First-principles data

| formula | symmetry | method | remark | result |
|---|---|---|---|---|
| Sb4Al4P3As5 | #8 | DFT (PBEsol) | - | computed energy band gap 0.00 eV |
| Cs2KNa3F6 | C2 | DFT (PBEsol) | - | electron effective mass 0.51 m_e |
| Sc2PdCu | #123 | optB88-vdW | - | DOS near E_F (about ±0.2 eV) 0.736 states/eV per atom; mean carrier speed at the Fermi energy 4.734 10⁵ m/s; Voigt–Reuss–Hill shear modulus 38.47 GPa; polycrystalline Young's modulus (Hill) 102.6 GPa; elastic tensor component C11 141.2 GPa; elastic tensor component C12 83.77 GPa |
| Na2CdSiS2Se2 | #42 | hybrid DFT (HSE06) | without LO-TO splitting | top zone-centre optical mode 498 1/cm |
| Ti3PtZn2 | #99 | DFT (r2SCAN) | - | wavenumber of the lowest-lying optical phonon at the Brillouin zone centre (negative if imaginary) 102.5 1/cm |
| SrLuAgSe3 | #63 | DFT (PBEsol) | - | ε_s 18.6 |
| W2Au3Zn | #123 | hybrid DFT (HSE06) | doubtful: it includes the strain energy of another functional's geometry | ΔE_f 0.33 eV atom⁻¹ |
| HfTaB4 | #71 | rev-vdW-DF2 | - | mean atomic volume 9.4 Å^3/atom |